Formula; Symmetry; Case; Theory; CQ(⁶⁷Zn) [MHz]; Integrated spin magnetization in the atom's Voronoi volume [electrons]
wurtzite ZnO; P63mc; Re on Zn's site, charge +2, spin 3/2, about Cs symmetry, nucleus: Zn with 4 O at 1.92 to 2.09 Å, 3.06 Å from the atom with the most spin, mean of 2 alike; r²SCAN on HSE06 geometries; 29.9; 0.011